- ScPdPtSn (F-43m): r2SCAN meta-GGA mean Bader charge on scandium atoms 1.66 e, mean Bader charge on palladium atoms -0.72 e, mean Bader charge on platinum atoms -1.39 e, mean Bader charge on tin atoms 0.46 e